compound  space group  system  method  remark  result
H-passivated AlN(0001) (2×2) surface with N adatoms  -  reaction Al(CH3)3(g) + H* → Al(CH3)2* + CH4(g) (exchange with a surface group; the molecule's C atom bonds to the surface group's H atom, and the rest of the molecule stays on the surface) at a surface N adatom, 1.00 nm² cell  rev-vdW-DF2//r2SCAN+rVV10  not checked against measurements  activation barrier (largest rise from a minimum to a saddle) 1.48 eV
pristine Ta(110)  -  ordered monolayer of the phosphonic acid C11H25O3P (R-PO(OH)2 → RPO3H* + ½ H2, R = undecyl)  r2SCAN+rVV10 on rev-vdW-DF2 geometries  not checked against measurements; a small difference, which magnifies errors  reaction energy per added molecule (on going from 3.72 to 4.35 per nm², negative if favourable) -3.3 eV; reaction energy per added molecule (on going from 4.35 to 5.21 per nm², negative if favourable) -4.2 eV
bixbyite In2O3  -  N_{O}-Ga_{In} associate, charge 0, spin 1/2, on the In site with 6 O at a mean 2.19 Å, about C1 symmetry, nucleus: In with 6 O at 2.13 to 2.23 Å, 4.19 Å from the atom with the most spin  r2SCAN on HSE06 geometries  the sign means little, as η is near 1  quadrupole coupling eQVzz/h of ¹¹⁵In 99.6 MHz
gaseous AlBrI  -  name: bromoiodoaluminium  binary-encounter-Bethe (BEB) theory on G0W0 levels//ωB97X-D3(BJ)  not checked against measurements  electron-impact ionization rate coefficient (Maxwellian electrons, kT = 2 eV) 7.2e-16 m³/s; electron-impact ionization rate coefficient (Maxwellian electrons, kT = 3 eV) 5.1e-15 m³/s; electron-impact ionization rate coefficient (Maxwellian electrons, kT = 5 eV) 2.8e-14 m³/s; electron-impact ionization rate coefficient (Maxwellian electrons, kT = 10 eV) 1.2e-13 m³/s
4H-SiC  P63mc  Mg on Si's site next to P on C's site, on the quasi-cubic site of C and the quasi-cubic site of Si, net spin 2 μB at charge +1 and 1 μB at charge 0  HSE06 hybrid DFT  the spin is unsure; such energies were too low in their lab check  vertical emission energy if radiative (electron capture at charge +1) 2.31 eV; vertical photoionization energy (electron release from charge 0) 3.06 eV; vertical emission energy if radiative (hole capture at charge 0) 0.08 eV; vertical photoionization energy (hole release from charge +1) 0.83 eV
wurtzite-phase AlN (0001) layer between two grounded Ru (0001) contacts  -  8 cation planes thick, hcp Ru strained to fit the film, abrupt single-domain model, with 1/3 H added for each outermost cation at its top interface, polarized away from the top interface, planes counted from the interface that the polarization points away from  r2SCAN+rVV10  not checked against measurements  mean cation Bader charge in cation plane 7 2.40 e; mean cation Bader charge in cation plane 8 2.28 e
GaAl3P4  P-43m  interstitial W, an ordered alloy  r2SCAN with HSE06 band edges  a lower state may be missing  zero phonon line (hole capture at charge 0) 1.27 eV; relaxation energy (hole capture at charge 0) 0.17 eV; mean phonon energy (hole capture at charge 0) 41 meV; lower bound on the Huang Rhys factor (hole capture at charge 0) 4.1; classical barrier to nonradiative capture (hole capture at charge 0) 1.81 eV; emission width at 300 K (hole capture at charge 0) 0.24 eV
amorphous In-Ga-Zn oxide (In:Ga:Zn = 3:1:1)  -  Zn atom (with a share of the trapped electrons; neighbours O at 1.97, 2.00 and 2.04 Å; nearest metal In at 2.56 Å; 4.96 Å from the defect) at interstitial H (charge -1; as a hydroxyl; nearest metals Zn at 2.6 Å, In at 2.9 Å, In at 2.9 Å, Ga at 3.0 Å and In at 3.1 Å)  r2SCAN ΔSCF  not checked against measurements; a learned potential made the glass; it may ionize in a larger cell; metals trap two of the electrons, and in HSE06 such forms are almost never as stable as charge +1; without the cell's charged background, about 0.2 eV higher per unit of positive charge  core-level Zn 2p binding-energy shift (relative to its element's mean in the defect-free film) -0.07 eV
F⁻ attack on a Si(GeH3)(OH)2-GeH3 cluster representing SiGe with Si–Ge bond rupture in aqueous medium  -  2 further explicit waters, etchant at 1 mol/L, associative path  r2SCAN-D4/SMD//B3LYP-D4  this method missed its lab check  Gibbs energy of the product complex relative to the separated reactants (25 °C) -79.6 kJ/mol
a single Mo adatom on Au(111) under 1.5% of biaxial tension  -  -  transition-state theory on PBEsol with r2SCAN+rVV10's prefactor  not checked against measurements; only a scale, as the barrier is under 3 kT  rate per path of hopping in the easiest direction (25 °C) 1.4e+11 s⁻¹; rate per path of hopping in the easiest direction (100 °C) 2.4e+11 s⁻¹; rate per path of hopping in the easiest direction (250 °C) 4.3e+11 s⁻¹; rate per path of hopping in the easiest direction (400 °C) 6.1e+11 s⁻¹
ordered Hf0.5Zr0.5O2  Pc  Al_{Zr}-Al_{Zr} associate, polar orthorhombic phase, Hf and Zr in alternate (001) planes, charge -1, spin 1/2, about C1 symmetry, nucleus: O with 1 Al at 2.04 Å, 1 Zr at 2.04 Å, 1 Hf at 2.14 Å and 1 O at 2.24 Å, 2.24 Å from the atom with the most spin  HSE06 hybrid DFT  this charge is never the stable one  isotropic ¹⁷O hyperfine coupling a -59.9 MHz; axial ¹⁷O hyperfine coupling b (A∥ = a + 2b) -35.4 MHz; quadrupole coupling eQVzz/h of ¹⁷O -2.43 MHz; field-gradient asymmetry η 0.56; net spin on the atom (in its Voronoi cell) 0.211 electrons; net s spin on the atom (in its PAW sphere) 0.009 electrons
one Cl atom on free-standing monolayer 1H-MoS2 with two S vacancies, one in each face and as close as they can be  -  where it lands  r2SCAN+rVV10  -  distance from the sheet's mid-plane 1.72 Å; Bader charge of Cl -0.53 e; magnetic moment in the PAW sphere of Cl 0.00 μB; shortest distance from the guest Cl to the sheet's Mo 2.43 Å; largest displacement of an atom of the sheet 0.22 Å; net spin moment 1 μB
SiH2I2 adsorbed on bare GaN(10-10)  -  coverage 1.01 per nm², intact  ωB97M-V//r2SCAN+rVV10  not checked against measurements; at best metastable, as a reacted form is lower in r2SCAN+rVV10  adsorption energy (negative if bound) -1.08 eV
F-covered monoclinic HfO2(-111), 18.3 F atoms/nm²  -  ligand transfer F* + CCl4 → Cl* + CFCl3, which hands Cl to a top Hf atom (originally bonded to 5 F and 3 O), 1.31 nm² cell  ωB97M-V//r2SCAN+rVV10  not checked against measurements; the starting site has a lower form; the surface is metastable, as it has a lower form  adsorption energy before reaction (negative if bound) -0.49 eV; reaction energy (from the separated reactants to the adsorbed products, before desorption) 0.35 eV; reaction energy (from the separated reactants to the separated products, in the surface's lowest form found) 0.16 eV
aqueous cleavage of the Si-Si bond of Si(OSiH3)2(SiH3)-SiH3 (a cluster model of silicon under its native oxide) by F⁻  -  3 further explicit waters, etchant at 1 mol/L, associative path  ωB97M-V/SMD//B3LYP-D4  this method missed its lab check; in ωB97M-V/SMD it lies below a neighboring minimum, so is no barrier from that side  Gibbs energy of the fourth transition state relative to the separated reactants (H transfer, 25 °C) 48.7 kJ/mol
ZrO2, polar orthorhombic phase (Pca21)  -  (011) film at -3% biaxial strain, uniform polarization reversal with the polar and spacer layers swapping roles  DFT-LDA  the same calculation in r2SCAN+rVV10 missed its lab check; real films switch at far lower fields  intrinsic coercive field from the path's steepest slope (forward) 10.2 MV/cm; intrinsic coercive field from the path's steepest slope (backward) 10.0 MV/cm
a P vacancy near the interface of HfO2 on In-terminated InP(001)  -  2.0 Å into the InP from interface 2, the lower cation-terminated (001) face of InP against HfO2, at a site bonded to 4 In  HISS  one site in one model; a metastable level in HSE06; the defect moves or rebonds away from this site; not converged with the cell's size; the same calculation in HSE06 missed its lab check  transition level above valence band of InP (-2/-3) 1.68 eV
the reaction N2H4* → 2 NH2* on Rh(211) precovered with 1.7 acac per nm²  -  1.78 nm² cell, acac: acetylacetonate  optB88-vdW//rev-vdW-DF2  the same calculation in rev-vdW-DF2 missed its lab check on clean surfaces' barriers; the clean surface's cell may differ in width  energy of the transition state less that on the clean surface, both relative to the gas 0.03 eV
amorphous InGaZnO4 with a low mass density of 5.53 g cm⁻³  -  O atom (bonded to 1 In and 3 Zn; 3.54 Å from the defect) at interstitial H (charge +1; as a hydroxyl; nearest metals Ga at 2.3 Å, Zn at 2.3 Å, Zn at 2.7 Å, Ga at 2.8 Å and In at 3.0 Å)  HSE06 on r2SCAN geometries  such values missed their lab check; a learned potential made the glass  quadrupole coupling C_Q of ¹⁷O -1.65 MHz
h-BN  -  C_{B} center, net spin 1 μB at charge 0 and 0 μB at charge -1  r2SCAN meta-GGA  such barriers missed their lab check, and real ones can be far lower  classical capture barrier from the configuration-coordinate curves (electron capture at charge 0) 0.16 eV; Marcus capture barrier (electron capture at charge 0) 0.17 eV
Ni(CH3CH(CH2)CH3)Cl adsorbed on Al-terminated NiAl(100)  -  -  RPBE//rev-vdW-DF2  the same calculation in rev-vdW-DF2 missed its lab check  formation energy (against Ni(s), CH4(g), HCl(g) and H2(g)) 1.04 eV
B-Nb2O5  C2/c  K_{Nb} center  r2SCAN with HSE06 band edges  the host's gap is unsure; the carriers probably lie mostly on the host's atoms  transition level above valence band (-1/-2) 1.92 eV; transition level below conduction band (-1/-2) 2.14 eV; transition level above valence band (-2/-4) 2.10 eV; transition level below conduction band (-2/-4) 1.96 eV
freestanding (001)-oriented monoclinic Hf0.5Zr0.5O2 (P21/c) thin film with a thickness of 6 cation layers  -  Hf and Zr in alternate planes, 2×1 cell, bare, doped with 2 Nd for Hf and 1 O vacancy per 53 Å² cell, dopants in the second cation layer at the face with the lower vacuum level before doping  r2SCAN on r2SCAN+rVV10 geometries  the same calculation in r2SCAN+rVV10 missed its lab check; the doped film is only metastable; includes a move of the O vacancy to the surface  segregation energy from the film's middle (negative if favorable) 0.065 eV per Nd
amorphous Ga-Zn oxide (Ga:Zn = 1:1)  -  O atom (bonded to 1 Ga and 2 Zn at 1.81 to 1.94 Å), defect-free, quenched sample 8  LAK on r2SCAN geometries  such values missed their lab check; a learned potential made the glass; the sign means little, as η is near 1  quadrupole coupling C_Q of ¹⁷O 3.47 MHz